First-principles data

optB88-vdW gives the Ti2TaAl3(010) surface in Cmmm, orthorhombic (thickness t = 5.9 Å) (remark: doubtful: it includes the strain energy of another functional's geometry) an E_surf of 1.72 J m-2.

r2SCAN predicts that TaNbCo3Al3 in P4mm, tetragonal has a lattice parameter a of 3.854 Å and a cell length c of 7.579 Å.